DFT results

crystal & symmetry & theory & calculated electronic band gap [eV] \\
\hline
Ni₄CoMn & Pmm2 & rVV10 & 0.00 \\